First-principles data

At the r2SCAN+rVV10 level, Bi<sub>12</sub>Pd<sub>4</sub>Sr (Im-3, #204) shows a ΔE<sub>f</sub> of -0.27 eV per atom. According to DFT (r2SCAN), a (102)-oriented Cd<sub>2</sub>Ge<sub>2</sub>K surface (I4/mmm, #139) has a surface formation energy of 0.58 J/m^2. According to r2SCAN+rVV10, BiGaGe<sub>2</sub> (I-42d, #122) has a bulk modulus B<sub>0</sub> of 55 GPa. At the DFT (r2SCAN) level, the (010) surface of Tm3Mg2Al (Cmmm) shows a work function φ of 3.84 eV. According to DFT (r2SCAN), B<sub>6</sub>Co<sub>21</sub>Ge<sub>2</sub> (Fm-3m, #225) has a crystal elongation from the Wulff construction of 1, a degree of flatness of the equilibrium particle shape of 1, an area-averaged γ of the equilibrium crystal shape (ECS) of 2.271 J/m^2, a formation energy of a 5 nm nanoparticle of 0.066 eV per atom and an equilibrium crystal shape (ECS) sphericity Ψ of 0.95. According to HSE06, as a correction to r2SCAN+rVV10, a (11-20)-oriented Br<sub>6</sub>In<sub>2</sub>Sn surface (R3, #146) has an ionization energy I from DFT-HSE06 of 6.85 eV and an E<sub>vac</sub> − E<sub>CBM</sub> (HSE06, most stable face) of 3.90 eV. According to DFT (r2SCAN), AuCu<sub>4</sub>Tb (F-43m, #216) has a cell volume per atom of 14.7 Å3/atom. According to r2SCAN+rVV10, C<sub>14</sub>I<sub>3</sub>InO<sub>14</sub>Re<sub>4</sub> (P-1, #2) has a bulk modulus B<sub>0</sub> of 5 GPa. According to DFT (r2SCAN), Bi<sub>2</sub>CaO<sub>6</sub> (P-31m, #162) (temperature: 300, carriers: electrons, doping: 19) has an AMSET n-type PF_best/PF_worst at room temperature and the optimal doping for the best axis of 1.4, a peak dimensionless figure of merit for electron carriers at room temperature with an assumed phonon thermal conductivity κ<sub>ph</sub> of 0.09, an electron deformation potential of 4.4 eV, a high-frequency dielectric constant ε<sub>∞</sub> used in the AMSET calculation of 4.3, a zero-frequency dielectric constant ε(0) given to AMSET of 11.2 and an effective polar-optical-phonon (POP) energy of 52 meV. According to r2SCANh, Ga<sub>3</sub>Ir (P4<sub>2</sub>/mnm, #136) has a cell volume per atom of 17.4 Å3/atom. At the r2SCAN+rVV10 level, ordered KTe<sub>0.5</sub>S<sub>1.5</sub> (P-3, #147) shows a position of the hole polaron level relative to the valence band edge of 1.39 eV and a hole self-trapping energy of 0.33 eV. According to DFT (r2SCAN), a (101)-oriented Al<sub>6</sub>NbZr surface (P4/mmm, #123) has a surface formation energy of 1.82 J/m^2. At the r2SCAN+U level, Li<sub>2</sub>NiO<sub>8</sub>Sn<sub>3</sub> (R-3m, #166) shows a theoretical E<sub>g</sub>^dir of 2.54 eV. At the DFT (r2SCAN) level, a (11-2)-oriented Hf<sub>4</sub>IrRh<sub>5</sub> surface (C2/m, #12) shows a surface formation energy of 2.10 J/m^2. At the DFT (r2SCAN) level, a (010)-oriented SeSi surface (Pmna, #53) shows a surface formation energy of 0.01 J/m^2. According to hybrid DFT (HSE06), Ca5TeS4 (I4/mmm) has a theoretical E<sub>g</sub> of 2.64 eV. At the a hydrogen-like model (on r2SCAN's band mass) level, interstitial F in Ga8SbAs7 (F-43m) (remark: a hydrogen-like estimate) shows a defect acceptor level above the valence band edge of 0.03 eV and a deepest defect level measured from the nearest band edge of 0.03 eV. According to DFT (r2SCAN), a (100)-oriented Ge<sub>4</sub>Zr<sub>5</sub> surface (P2<sub>1</sub>/c, #14) has a surface formation energy of 1.51 J/m^2. According to DFT (r2SCAN), the (11-23) surface of Mg2PtCu3 (R-3m) has a work function φ of 4.15 eV. According to the study of a defect (r2SCAN, along one configuration coordinate), Ti substituting for Si in monoclinic Cu<sub>2</sub>S<sub>3</sub>Si has a FWHM of the defect emission band at room temperature of 0.22 eV and a total Huang-Rhys (HR) factor of the defect centre of 3.8. According to DFT (r2SCAN), a (0001)-oriented C<sub>2</sub>TaV<sub>2</sub> surface (R-3m, #166) has a surface formation energy of 2.34 J/m^2. At the DFT (r2SCAN) level, LaNi3Cu2 (P6/mmm) shows a cell volume per atom of 14.4 Å3/atom. According to DFT (r2SCAN), Ni3RuSi2 (Pmc21) has a cell volume per atom of 11.4 Å3/atom. According to DFT (r2SCAN), Al<sub>4</sub>Fe<sub>5</sub>Mn (C2/m, #12) has a modulus of elasticity in shear of 57 GPa and a Young's modulus (Y) of 148 GPa.